Ga₃Al₂As₂Sb₃ (space group I4̄m2); MACE-MPA-0 (machine-learned potential); elastic stiffness c44 38.34 GPa; isotropic Poisson ratio (VRH) 0.282; Vickers hardness H_V from an empirical formula 4.170 GPa; longitudinal wave velocity of the polycrystalline aggregate 4.370 km s⁻¹; aggregate shear-wave velocity V_S 2.410 km s⁻¹; Debye temperature from elastic constants 265.9 K
Ag₅Cu₄ (space group I4/mmm), (101) surface, 11.3 Å film; LDA (remark: doubtful: it includes the strain energy of another functional's geometry); surface energy 1.48 J m⁻²